Compound; Case; Method; Remark; Result
free-standing Hf₀.₅Zr₀.₅O₂ slab (parent phase: monoclinic P21/c, orientation: (011), cation layers: 8); alternating Hf/Zr atomic layers, clean surfaces; one-shot HSE06 on r2SCAN+rVV10 orbitals and geometries; "this method missed its lab check; the k-mesh can miss a band edge"; ionisation energy from the bulk band edge (mean of both faces) 7.04 eV
Pbcn HfO₂ (011) slab in vacuum (7 cation layers); indexed with a = 4.9 Å, b = 5.7 Å, c = 5.2 Å, no adsorbates; HSE06 on r2SCAN+rVV10 geometries; "not checked against measurements; the k-mesh can miss a band edge"; "ionization energy averaged over both surfaces 8.20 eV; electron affinity averaged over both surfaces 2.37 eV; calculated band gap E_g (counting any surface states) 5.8 eV"
a free-standing (112) film of 8 cation layers cut from tetragonal (P42/nmc) ZrO2; indexed on a 3.6 × 3.6 × 5.2 Å cell, with 1 × (O replaced by NH) on each face per 37 Å² cell; one-shot HSE06 on r2SCAN+rVV10 orbitals and geometries; "not checked against measurements; it may have no barrier to the lower form; sensitive to the arrangement of H; only metastable; the k-mesh can miss a band edge"; "ionization energy averaged over both surfaces 6.20 eV; electron affinity averaged over both surfaces 1.88 eV; calculated band gap E_g (counting any surface states) 4.3 eV"